First-principles data

ordered InP0.4As0.6 (11-20) [R3m] (8.6 Å film) was studied in DFT-PBE, where its ionization energy equals 5.02 eV.